Calculated properties

MgAl<sub>2</sub>Se<sub>3</sub>S (Cm); LDA; formation energy referenced to the P-42m phases of MgAl<sub>2</sub>Se<sub>4</sub> and MgAl<sub>2</sub>S<sub>4</sub> 4.546 meV/atom